rev-vdW-DF2 run on a 4-layer stack of GaS in AbbA BaaB AccA CaaC stacking, sites lettered from the bottom, anions in capitals (remark: not checked against measurements) finished: mean electrostatic potential at layer 2's atoms minus layer 1's (from the bottom) = 7.5 mV, mean electrostatic potential at layer 3's atoms minus layer 2's (from the bottom) = -16.6 mV, mean electrostatic potential at layer 4's atoms minus layer 3's (from the bottom) = -7.6 mV